DFT results

Compound  Symmetry  Theory  Largest local spin magnetic moment μ_spin [μ_B]
EuPb₃Te₄  Pm-3m  PBE  6.593